Computed values

compound  space group  method  remark  formation energy from the elements [eV atom⁻¹]
TaGeTe4  Cmc21  HSE06+D3(BJ)  doubtful: it includes the strain energy of another functional's geometry  -0.22
trigonal La2Lu3O9Y  P3m1  optB88-vdW  doubtful: it includes the strain energy of another functional's geometry  -3.88
monoclinic HgMg2Te3  Cc  r2SCAN-L  doubtful: it includes the strain energy of another functional's geometry  -0.70
K2Na2HgAs2  R-3m  TM  doubtful: it includes the strain energy of another functional's geometry  -0.36